RPBE on r2SCAN geometries gives the recoil ejection of HfCl from the surface of aminated monoclinic HfO2(001), with 3.8 bridging NH2 and 3.8 bridging OH per nm², then modified (NH2 replaced by Cl: 0.9 per nm²) (kick along the outward normal to the group HfCl as a whole, which has 5 Hf-O bonds to the surface and whose Hf lies 2.54 Å below the highest atom, 1.06 nm² cell at 0 K) (remark: not checked against measurements) an unrelaxed removal energy of neutral HfCl (all atoms fixed) of 17.97 eV. RPBE on r2SCAN geometries predicts that the recoil ejection of N from the surface of clean GaN(10-10) (primary knock-on atom N in the topmost position, 3 N–Ga bonds to the slab, directed along the normal toward vacuum, 0.99 nm² cell, 0 K) (remark: not checked against measurements) has an unrelaxed removal energy of neutral N (all atoms fixed) of 6.42 eV.